According to r2SCAN, NbCoZn2 [F-43m, #216] has a permittivity at 633 nm (ε1) of 7.9 and a permittivity at 633 nm (ε2) of 29.
At the r2SCAN level, BaSr5Ag6 [Cmmm, #65] shows a nearest neighbours (Sr–Ag) of 3.32 Å and a nearest neighbours (Ba–Ag) of 3.45 Å.
At the r2SCAN level, PtAu2 [P-3m1] (remark: metallic, and in good metals electrons carry most of the heat) shows an electronic thermal conductivity by Wiedemann Franz at 300 K of 190 W/(m K), a bulk over shear modulus of 5.25, a longitudinal sound speed of 3.50 km/s, a transverse sound speed of 1.37 km/s, a mean sound speed of 1.55 km/s, a Debye temperature of 180 K and a minimum lattice thermal conductivity of 0.53 W/(m K).
According to r²SCAN+rVV10, C20H20Cl2N2O4 [P-1] has a shear modulus of 5.1 GPa, a Young's modulus of 13.8 GPa, a Poisson ratio of 0.34, a density of 1.53 g/cm³, a hydrostatic bulk modulus of 14.4 GPa and a universal anisotropy index of 3.7.